Calculated properties

Within the Boltzmann equation for a metal (on r²SCAN's electron-phonon coupling, with PBEsol's spin-orbit correction), ScGa₂Te₄ in R3̄m is found to have an electron mean free path λ at 300 K (r2SCAN, with any SOC correction) of 2.7 nm, a ρph(300 K) from r2SCAN with any SOC correction of 134.86 μΩ cm, a r2SCAN square-wire resistivity ρ (w = 8 nm, T = 300 K, any SOC correction included) of 164.6 μΩ cm, a τ_Drude (300 K, r2SCAN, SOC-corrected where applicable) of 5.8 fs, a maximum-to-minimum directional resistivity ratio from r2SCAN with any spin-orbit coupling correction of 1.33 and a phonon-limited resistivity at 300 K along the most conductive direction (r2SCAN, with any spin-orbit correction) of 123.61 μΩ cm.